formula	system	functional	electric quadrupole interaction constant eQV_zz/h of O-17 [MHz]	N↑ − N↓ in the atom's Voronoi cell [electrons]
monoclinic hafnium oxide	Rh-for-Hf substitution, charge 0, spin 1/2, about C1 symmetry, nucleus: O with 1 Rh at 2.09 Å and 3 Hf at 2.17 to 2.27 Å, 2.09 Å from the atom with the most spin	r²SCAN on HSE06 geometries	-4.07	0.049